Simulation summary

According to DD-PBE0 on HSE06 geometries, the niobium–fluorine complex (Nb_Hf–F_O) in baddeleyite-type HfO₂ (charge -1, spin 1/2, on the O site with 3 Hf at a mean 2.08 Å, about C1 symmetry, nucleus: Hf with 7 O at 2.08 to 2.25 Å, 3.21 Å from the atom with the most spin) (remark: this charge is never the stable one) has a net spin on the atom (in its Voronoi cell) of -0.058 electrons.

At the HSE level, Cl on C's site next to vanadium (V, which isn't a vacancy) on Si's site in 4H-SiC [P63mc] (4H polytype, charge 0, spin 1, on the quasi-cubic site of C and the quasi-cubic site of Si, about Cs symmetry, nucleus: Si with 4 C at 1.84 to 1.90 Å, 3.16 Å from the atom with the most spin, mean of 4 alike) shows a net spin on the atom (in its Voronoi cell) of 0.005 electrons, a net s spin on the atom (in its PAW sphere) of 0.001 electrons and a net p spin on the atom (in its PAW sphere) of 0.002 electrons.